PtGe₂Te₂Se₂ in C2/m, No. 12; r2SCAN+rVV10; area-normalized exfoliation energy: 20.9 meV/Å²; exfoliation energy: 65 meV/atom; monolayer IP: 5.71 eV